{"compound": "amorphous GeO2", "system": "reaction Ge-O + CH3OH → Ge-OCH3 + H-O of one molecule with one Ge-O bond, at one 1.77 Å bond picked for a low product, with the attacked Ge bonded to 4 O, and the leaving O to 2 Ge at an angle of 111° to the bond", "method": "PBE0-D3(BJ) on r²SCAN+rVV10 geometries", "remark": "barely checked against measurements; a learned potential made the glass; other bonds change too; probably about 0.2 eV too low, to judge by coupled cluster on molecules; the attacked bond doesn't fully break", "ETS (vs. free gas + empty glass) [eV]": 0.18, "Ea (from the molecule's lowest state next to the bond) [eV]": 0.99}
{"compound": "amorphous SiC:H with a hydrogen content of 42 at.% (simulation cell Si40C44H60)", "system": "reaction Si-Si + HBr → Si-Br + H-Si of one molecule with one Si-Si bond, average of 3 typical bonds", "method": "rev-vdW-DF2 on r²SCAN+rVV10 geometries", "remark": "barely checked against measurements; the glass is a bond-switching model; probably about 0.2 eV too low, to judge by coupled cluster on molecules; many such bonds gave no path", "ETS (vs. free gas + empty glass) [eV]": 1.74, "Ea (from the molecule's lowest state next to the bond) [eV]": 1.24}
{"compound": "Si(111) with every top Si atom bearing a single Cl", "system": "etch step (*Si)3SiCl + H2O(g) + H2O(g) → (*Si)3Si(OH) + HCl(g) + H2O(g) (H2O replacing Cl, with a second H2O as the proton's relay), periodic surface cell, 1.15 nm² in area", "method": "HSE06-D3(BJ)//r²SCAN+rVV10", "remark": "r2SCAN+rVV10 missed its lab check on barriers", "transition-state energy vs. reactants at infinite separation [eV]": 0.57}
{"compound": "amorphous Si2N2O", "system": "reaction Si-O + H2S → Si-SH + H-O of one molecule with one Si-O bond, lowest found in a search over such bonds", "method": "r²SCAN+rVV10", "remark": "barely checked against measurements; a learned potential made the glass; probably about 0.2 eV too low, to judge by coupled cluster on molecules; the attacked bond doesn't fully break", "ETS (vs. free gas + empty glass) [eV]": 0.64}
{"compound": "amorphous LaAlO3 network", "system": "reaction Al-O + NH3 → Al-NH2 + H-O of one molecule with one Al-O bond, one typical scissile bond of 1.81 Å, first coordination shell of the attacked Al: 4 O, of the leaving O: 2 Al, 2 La at 94°, 97° and 158° from the bond", "method": "r²SCAN+rVV10", "remark": "barely checked against measurements; a learned potential made the glass; other bonds change too; probably about 0.2 eV too low, to judge by coupled cluster on molecules; the search is unsure in glasses with a metal; the attacked bond doesn't fully break", "ETS (vs. free gas + empty glass) [eV]": 2.11}
{"compound": "amorphous Na2Si2O5 network", "system": "reaction Na-O + H2 → Na-H + H-O of one molecule with one Na-O bond, lowest-lying among such bonds considered", "method": "r²SCAN on r²SCAN+rVV10 geometries", "remark": "barely checked against measurements; a learned potential made the glass; probably about 0.2 eV too low, to judge by coupled cluster on molecules; the search is unsure in glasses with a metal; the attacked bond doesn't fully break", "ETS (vs. free gas + empty glass) [eV]": 1.02}
{"compound": "borophosphosilicate glass with three B and two P to 14 Si (modelled as Si28B6P4O75)", "system": "reaction B-O + HBr → B-Br + H-O of one molecule with one B-O bond, at one 1.36 Å bond picked as typical, with the attacked B bonded to 3 O, and the leaving O to 1 B and 1 Si at an angle of 137° to the bond", "method": "r²SCAN on r²SCAN+rVV10 geometries", "remark": "barely checked against measurements; the glass is a bond-switching model; probably about 0.2 eV too low, to judge by coupled cluster on molecules; the attacked bond doesn't fully break", "ETS (vs. free gas + empty glass) [eV]": 1.52, "Ea (from the molecule's lowest state next to the bond) [eV]": 1.04}
{"compound": "hydrogenated a-C containing 36 atom % H (C96H54 supercell)", "system": "reaction C=C + HBr → C(Br)-CH of one molecule with one C=C bond, at one 1.37 Å bond picked for a low product, with the attacked C bonded to 1 H and 2 C, and the double bond's other C to 3 C at angles of 108° and 127° to the bond", "method": "r²SCAN on r²SCAN+rVV10 geometries", "remark": "barely checked against measurements; the glass is a bond-switching model; probably about 0.2 eV too low, to judge by coupled cluster on molecules; the highest of 2 saddles", "ETS (vs. free gas + empty glass) [eV]": 1.60}
{"compound": "amorphous Hf2Si2O5N2 network", "system": "reaction Hf-O + NH3 → Hf-NH2 + H-O of one molecule with one Hf-O bond, one site chosen for a low-lying TS, d(Hf–O) = 2.02 Å, ∠Hf–O–Hf = 104°, 6 O on the attacked Hf, 2 Hf on the leaving O", "method": "r²SCAN on r²SCAN+rVV10 geometries", "remark": "barely checked against measurements; a learned potential made the glass; other bonds change too; probably about 0.2 eV too low, to judge by coupled cluster on molecules; the search is unsure in glasses with a metal; includes a lasting rearrangement of the glass", "ETS (vs. free gas + empty glass) [eV]": 0.13}
{"compound": "amorphous Si4O5N2 network", "system": "reaction Si-O + H2 → Si-H + H-O of one molecule with one Si-O bond, breaking one 1.65 Å bond picked so that both TS and product lie low in energy, where the target Si bonds to 2 O and 2 N and the outgoing O has 2 bonds to Si meeting at 91°", "method": "r²SCAN+rVV10", "remark": "barely checked against measurements; a learned potential made the glass; other bonds change too; probably about 0.2 eV too low, to judge by coupled cluster on molecules", "ETS (vs. free gas + empty glass) [eV]": 1.34, "Ea (from the molecule's lowest state next to the bond) [eV]": 0.82}
{"compound": "amorphous GeS2", "system": "reaction S-S + HCl → S-Cl + H-S of one molecule with one S-S bond, at one 2.05 Å bond picked for a low transition state, with the attacked S bonded to 1 S and 1 Ge, and the leaving S to 1 S and 1 Ge at an angle of 100° to the bond", "method": "rev-vdW-DF2 on r²SCAN+rVV10 geometries", "remark": "barely checked against measurements; a learned potential made the glass; probably about 0.2 eV too low, to judge by coupled cluster on molecules; the highest of 2 saddles; the attacked bond doesn't fully break", "ETS (vs. free gas + empty glass) [eV]": 1.17, "Ea (from the molecule's lowest state next to the bond) [eV]": 1.31}
{"compound": "amorphous InGaZnO4", "system": "reaction Zn-O + H2S → Zn-SH + H-O of one molecule with one Zn-O bond, lowest found in a search over such bonds", "method": "PBE0-D3(BJ) on r²SCAN+rVV10 geometries", "remark": "barely checked against measurements; a learned potential made the glass; probably about 0.2 eV too low, to judge by coupled cluster on molecules; the search is unsure in glasses with a metal; the molecule may have easier ways to react; the attacked bond doesn't fully break", "ETS (vs. free gas + empty glass) [eV]": 1.15}
{"compound": "hydrogenated a-Si containing 10 atomic percent hydrogen (represented by H12Si108)", "system": "reaction Si-H + H2S → Si-SH + H2 of one molecule with one Si-H bond, one 1.5 Å Si–H bond picked for a low transition state, attacked Si bonded to 1 H and 3 Si, leaving H bonded to 1 Si", "method": "PBE0-D3(BJ) on r²SCAN+rVV10 geometries", "remark": "barely checked against measurements; a learned potential made the glass; some cells of the glass have a lower form; probably about 0.2 eV too low, to judge by coupled cluster on molecules; the highest of 3 saddles; a higher saddle may lie on the way; the gap nearly closes, so one determinant may be unreliable", "ETS (vs. free gas + empty glass) [eV]": 0.66}
{"compound": "amorphous Si40O40N18C10H14 cell representing SiOCN with 11 at.% H", "system": "reaction Si-C + CH3OH → Si-OCH3 + H-C of one molecule with one Si-C bond, for cleavage of one typical 1.86 Å bond between the Si under attack (bound to 2 O, 1 N, 1 C) and the departing C (bound to 2 H, 2 Si, at 109°, 110° and 112° to that bond)", "method": "r²SCAN+rVV10", "remark": "barely checked against measurements; the glass is a bond-switching model; probably about 0.2 eV too low, to judge by coupled cluster on molecules", "ETS (vs. free gas + empty glass) [eV]": 2.24, "Ea (from the molecule's lowest state next to the bond) [eV]": 3.05}
{"compound": "amorphous GeSe network", "system": "reaction Ge-Ge + NH3 → Ge-NH2 + H-Ge of one molecule with one Ge-Ge bond, chosen typical bond 2.6 Å, attacked Ge 3×Se + 1×Ge, leaving Ge 2×Se + 1×Ge at 94°, 103° to the bond", "method": "r²SCAN+rVV10", "remark": "barely checked against measurements; a learned potential made the glass; probably about 0.2 eV too low, to judge by coupled cluster on molecules; the attacked bond doesn't fully break", "ETS (vs. free gas + empty glass) [eV]": 2.27}
{"compound": "amorphous Y2O3", "system": "reaction Y-O + NH3 → Y-NH2 + H-O of one molecule with one Y-O bond, at one 2.33 Å bond picked for a low product, with the attacked Y bonded to 7 O, and the leaving O to 4 Y at angles of 103°, 132° and 139° to the bond", "method": "rev-vdW-DF2 on r²SCAN+rVV10 geometries", "remark": "barely checked against measurements; a learned potential made the glass; other bonds change too; probably about 0.2 eV too low, to judge by coupled cluster on molecules; the search is unsure in glasses with a metal; includes a lasting rearrangement of the glass", "ETS (vs. free gas + empty glass) [eV]": 0.63}
{"compound": "amorphous TeO2", "system": "reaction Te-O + NH3 → Te-NH2 + H-O of one molecule with one Te-O bond, at one 1.95 Å bond picked for a low transition state, with the attacked Te bonded to 4 O, and the leaving O to 2 Te at an angle of 134° to the bond", "method": "r²SCAN+rVV10", "remark": "barely checked against measurements; a learned potential made the glass; probably about 0.2 eV too low, to judge by coupled cluster on molecules; leaves out any barrier to the bond's final parting", "ETS (vs. free gas + empty glass) [eV]": 0.61, "Ea (from the molecule's lowest state next to the bond) [eV]": 0.57}
{"compound": "Si3N4 (amorphous, surface NH2: 4.3 nm⁻², surface NH: 4.3 nm⁻²)", "system": "etch step (*N)3SiF + HF(g) + HF(g) → (*N)2SiF2 + *NH + HF(g) (HF breaking the Si-N back bond, with a second HF as the proton's relay), 1.16 nm² slab cell, reaction at the Si with starting bonds of 1.61 Å to F and 1.74, 1.74 and 1.75 Å to N, of which the 1.74 Å one is cleaved", "method": "HSE06-D3(BJ)//r²SCAN+rVV10", "remark": "r2SCAN+rVV10 missed its lab check on barriers; a barrierless path may exist; a higher saddle may lie on the way; a lower path may exist; its edge-sharing tetrahedra may be unusually reactive; one patch of a glass that a learned potential made; one site of one small amorphous model; the surface is metastable, as it has a lower form", "relative TS energy (separated reactants = 0) [eV]": 0.63, "reverse activation energy relative to the adsorbed products [eV]": 2.08}
{"compound": "amorphous Zn2SiO4 network", "system": "reaction Zn-O + H2 → Zn-H + H-O of one molecule with one Zn-O bond, average of 3 typical bonds", "method": "PBE0-D3(BJ) on r²SCAN+rVV10 geometries", "remark": "barely checked against measurements; a learned potential made the glass; probably about 0.2 eV too low, to judge by coupled cluster on molecules; the search is unsure in glasses with a metal; reducing the cations instead may be far more favourable; at some sites a higher saddle may lie on the way", "ETS (vs. free gas + empty glass) [eV]": 1.66}
{"compound": "OSG (SiCOH) with one methyl group per Si atom (modeled as Si22C22O33H66)", "system": "reaction Si-O + CH3OH → Si-OCH3 + H-O of one molecule with one Si-O bond, single site chosen for a low-energy product: bond length 1.63 Å, Si under attack with 4 O neighbors, departing O with 2 Si neighbors and a bond angle of 128°", "method": "rev-vdW-DF2 on r²SCAN+rVV10 geometries", "remark": "barely checked against measurements; the glass is a bond-switching model; probably about 0.2 eV too low, to judge by coupled cluster on molecules", "ETS (vs. free gas + empty glass) [eV]": 1.73, "Ea (from the molecule's lowest state next to the bond) [eV]": 1.67}